Computed values

* clean Si(001)-2×1, reaction SiH2Br2(g) → SiH2Br* + Br* (dissociative adsorption; the two halves go to the two atoms of one dimer) at whichever two nearby dimer atoms give the lowest path (bare Si and bare Si), 2.36 nm² cell: rev-vdW-DF2//r2SCAN+rVV10 (remark: r2SCAN+rVV10 missed its lab check on barriers) ΔE‡ (from the adsorbed state) 0.06 eV, ΔE_TS with reactants at infinite separation as reference -0.49 eV, reverse activation energy 1.94 eV
* fluorinated (-111) surface of monoclinic HfO2 with 18.3 F atoms per nm², C atom (in C2H6, which has no bond to the surface; bonded to 3 H and C; one of 2 alike) of reacted AlMe3 (split into CH3Al (on F) and C2H6 (with no bond to the surface)), adsorbed at a surface density of 0.76 × 10¹⁴ per cm²: r2SCAN ΔSCF on r2SCAN+rVV10 geometries (remark: its lab check passed, but had no case like this; the surface is metastable, as it has a lower form; other products may be lower) BE(C 1s) relative to E_vac of the surface prior to adsorption (single-line experimental calibration) 290.76 eV